Calculated properties

r2SCAN predicts that the Fe-Co-Ni compound Fe7Co5Ni2 in P4/mmm has a near-Fermi-level density of states (DOS, window half-width ≈ 0.4 eV) of 0.677 states/eV per atom, a spin polarization P close to the Fermi level of -59.62 % and a largest on-site spin moment of 3.174 μ_B. r²SCAN+rVV10 gives Zn substituting for In in HgInCl in I4/mmm (1 in 10) a near-Fermi-level density of states (DOS, window half-width ≈ 0.4 eV) of 0.109 states/eV per atom. PBEsol predicts that a Pb-for-Rh substitution in Ca-Rh compound Ca2Rh in Fm-3m (substituted fraction x = 1/16) has a near-Fermi-level density of states (DOS, window half-width ≈ 0.4 eV) of 0.546 states/eV per atom. r2SCAN predicts that an Al-for-Rh substitution in L12 Rh3Nb (doped with 8.33% aluminum) has a near-Fermi-level density of states (DOS, window half-width ≈ 0.4 eV) of 0.505 states/eV per atom. HSE12s predicts that a neutral Mg-on-Sr antisite defect in Sr-Mg compound SrMg5 in P6/mmm (72-atom host supercell) has a near-Fermi-level density of states (DOS, window half-width ≈ 0.4 eV) of 0.508 states/eV per atom. r2SCAN predicts that Ta2VMoC2 in P3m1 has a near-Fermi-level density of states (DOS, window half-width ≈ 0.4 eV) of 0.406 states/eV per atom. WC gives a neutral K vacancy in potassium lanthanum iron oxide KLaFe2O6 in P4/mmm (40-atom host supercell) a near-Fermi-level density of states (DOS, window half-width ≈ 0.4 eV) of 0.307 states/eV per atom, a spin polarization P close to the Fermi level of -26.07 %, a net spin magnetic moment per cell of 27.89 μ_B and a largest on-site spin moment of 2.826 μ_B. r²SCAN+D3(BJ) predicts that a Se-for-F substitution (site 5 of 6) in AuAs2F12 in P-1 (substituted fraction x = 1/24) has a near-Fermi-level density of states (DOS, window half-width ≈ 0.4 eV) of 0.142 states/eV per atom. HSE12 gives Nb9Te16Se2 in P1 (close pair) a near-Fermi-level density of states (DOS, window half-width ≈ 0.4 eV) of 0.310 states/eV per atom. r2SCAN gives the Mn-Fe-Ni compound Mn2Fe2Ni in Cm a near-Fermi-level density of states (DOS, window half-width ≈ 0.4 eV) of 1.391 states/eV per atom. LDA (VWN) gives V3B2 in P4/mbm a near-Fermi-level density of states (DOS, window half-width ≈ 0.4 eV) of 0.406 states/eV per atom. LDA predicts that a Ga-for-Al substitution in Nb-Ni-Al compound NbNi2Al in P63/mmc (substituted fraction x = 1/8) has a near-Fermi-level density of states (DOS, window half-width ≈ 0.4 eV) of 0.580 states/eV per atom. r2SCAN predicts that Ta substituting for Zr (12-fold site) in Zr3Cu4Si4 in C2/m (1 in 9) has a near-Fermi-level density of states (DOS, window half-width ≈ 0.4 eV) of 0.411 states/eV per atom. HISS predicts that the neutral C interstitial in La-Ag-Zn compound LaAg8Zn4 in C2/m (26-atom host supercell) has a near-Fermi-level density of states (DOS, window half-width ≈ 0.4 eV) of 0.286 states/eV per atom. r2SCAN gives a C-for-N substitution (site 1 of 6) in Ga2B5N6P in R3m (doped with 4.17% carbon) a near-Fermi-level density of states (DOS, window half-width ≈ 0.4 eV) of 0.018 states/eV per atom. r2SCAN gives a C-for-N substitution (site 2 of 2) in titanium nitride Ti4N3 in I4/mmm (doped with 6.67% carbon) a near-Fermi-level density of states (DOS, window half-width ≈ 0.4 eV) of 0.535 states/eV per atom. r2SCAN predicts that a Fe-for-Pt substitution in Pt-Ni-Cu compound Pt2NiCu3 in C2/m (substituted fraction x = 1/12) (remark: doubtful) has a near-Fermi-level density of states (DOS, window half-width ≈ 0.4 eV) of 0.647 states/eV per atom. HISS gives Sc4GeCBi in P21/m a near-Fermi-level density of states (DOS, window half-width ≈ 0.4 eV) of 0.511 states/eV per atom. r2SCAN predicts that the Ti-Nb-Pd compound Ti2NbPd8 in C2/m has a near-Fermi-level density of states (DOS, window half-width ≈ 0.4 eV) of 0.547 states/eV per atom. r2SCAN gives the Au-Cu compound Au13Cu3 in Amm2 (remark: doubtful) a near-Fermi-level density of states (DOS, window half-width ≈ 0.4 eV) of 0.254 states/eV per atom. PBEsol gives a Ga-for-Si substitution in Fe2Y2CSi2 in C2/m (substituted fraction x = 1/8) a near-Fermi-level density of states (DOS, window half-width ≈ 0.4 eV) of 0.480 states/eV per atom. OFR2 gives MoAl5 in R-3c a near-Fermi-level density of states (DOS, window half-width ≈ 0.4 eV) of 0.273 states/eV per atom. HSE06 gives the Zr-Au-Al compound Zr2AuAl2 in C2/m a near-Fermi-level density of states (DOS, window half-width ≈ 0.4 eV) of 0.421 states/eV per atom, a Voigt–Reuss–Hill shear modulus of 64.02 GPa, a Young's modulus E in the Hill approximation of 164.4 GPa and a ν (Hill average) of 0.284. HSE06+D3(BJ) gives the silver rhodium chloride Ag2RhCl6 in R-3 a near-Fermi-level density of states (DOS, window half-width ≈ 0.4 eV) of 0.795 states/eV per atom.